Calculated properties

Task: estimate the PBE result for tetragonal Co2 Cu1 (space group #140) (remark: doubtful: it includes the strain energy of another functional's geometry).
Answer: formation energy 0.41 eV atom⁻¹